DFT results

| Formula | Symmetry | Functional | Remark | Enthalpy of mixing ΔH_mix from the I4/mmm end members Hf5Zn2Al and Hf5Zn2Ga [meV per atom] |
|---|---|---|---|---|
| Hf10Zn4AlGa | Cmmm, orthorhombic | OFR2 | doubtful: it includes the strain energy of another functional's geometry | 0.549 |